Calculated properties

compound & symmetry & functional & remark & energy difference ΔE with respect to the R-3 ordered configuration [meV per atom] \\
\hline
ZnSiCl$_6$ & P-3, #147 & DFT-HSE06 & doubtful: it includes the strain energy of another functional's geometry & -31.93 \\